Simulation summary

tetragonal Ru3Ta2 (space group No. 139), neutral vacant Ta site (VTa), periodic cell with 25 atoms by DFT-r2SCAN -> average outward displacement of the defect's nearest neighbors -0.030 Å, maximum change in position of a host atom 0.097 Å
orthorhombic La2NiY (space group No. 62), neutral vacant Ni site (VNi), periodic cell with 32 atoms by DFT-PBEsol -> average outward displacement of the defect's nearest neighbors -0.005 Å, maximum change in position of a host atom 0.134 Å
monoclinic CdNa2O4Sn (space group No. 10), neutral vacant O site (VO) (next to 1 Cd, 3 Na and 2 Sn), periodic cell with 32 atoms by DFT-r2SCAN -> average outward displacement of the defect's nearest neighbors 0.033 Å, maximum change in position of a host atom 0.141 Å
orthorhombic ordered ZnS0.5Se0.25Te0.25 (space group No. 25), neutral Se on the S site (SeS), periodic cell with 32 atoms by DFT-r2SCAN -> average outward displacement of the defect's nearest neighbors 0.092 Å, maximum change in position of a host atom 0.095 Å
rhombohedral Cs2O3Sn2 (space group No. 166), neutral vacant O site (VO), periodic cell with 28 atoms by DFT-r2SCAN -> average outward displacement of the defect's nearest neighbors -0.139 Å, maximum change in position of a host atom 0.140 Å
PdCuSn4 (space group Fmmm), neutral Pd vacancy, 24-atom cell by DFT-r2SCAN -> average outward displacement of the defect's nearest neighbors -0.078 Å, maximum change in position of a host atom 0.160 Å
ZrTi3Pd12 (space group P4/mmm), neutral Pd vacancy (site 4 of 5), 32-atom cell by DFT-r2SCAN -> average outward displacement of the defect's nearest neighbors -0.034 Å, maximum change in position of a host atom 0.079 Å
triclinic O6Sr2TaZr (space group No. 2), neutral vacant O site (VO) (site 1 of 3), periodic cell with 30 atoms by DFT-r2SCAN -> average outward displacement of the defect's nearest neighbors -0.143 Å, maximum change in position of a host atom 0.250 Å